Formula; System; Functional; Remark; ¹⁷O NMR quadrupolar coupling parameter C_Q [MHz]
InGaZnO₄ (amorphous, quench rate = 3 K/ps); "O atom (bonded to 1 In, 2 Ga and 1 Zn; 3.76 Å from the defect) at an O vacancy (charge 0; the missing O was bonded to 3 Ga; nearest metals Ga at 1.7 Å, Ga at 1.9 Å, Ga at 2.4 Å, Ga at 2.8 Å and Zn at 3.3 Å)"; LAK on r²SCAN geometries; "such values missed their lab check; a learned potential made the glass"; -3.51